With r²SCAN+rVV10, we obtain for C13H21Cl2FN2Pd (P-1) a number of electrons in occupied 2p states per C atom of 2.9, a DOS-weighted average of E − E_VBM over occupied C 2p states of -5.46 eV, a number of electrons in occupied 3p states per Cl atom of 5.1, a DOS-weighted average of E − E_VBM over occupied Cl 3p states of -3.75 eV, a number of electrons in occupied 2p states per F atom of 5.7 and a DOS-weighted average of E − E_VBM over occupied F 2p states of -2.60 eV.
Calculations on Hg(ClO4)2·6H2O (P-3m1) with r²SCAN+rVV10 yield a number of electrons in occupied 2p states per O atom of 4.8 and a DOS-weighted average of E − E_VBM over occupied O 2p states of -3.18 eV.
With r2SCAN meta-GGA, we obtain for Nb4Ru4Ir (I4/mmm) a number of electrons in occupied 4d states per Nb atom of 4.1, a centroid of the occupied Nb 4d PDOS (EF = 0) of -2.48 eV, a number of electrons in occupied 4d states per Ru atom of 7.2, a centroid of the occupied Ru 4d PDOS (EF = 0) of -2.58 eV, a number of electrons in occupied 5d states per Ir atom of 7.8 and a centroid of the occupied Ir 5d PDOS (EF = 0) of -3.58 eV.
With r2SCAN meta-GGA, we obtain for TbCuW2O8 (P-1) a number of electrons in occupied 2p states per O atom of 4.8 and a DOS-weighted average of E − E_VBM over occupied O 2p states of -4.58 eV.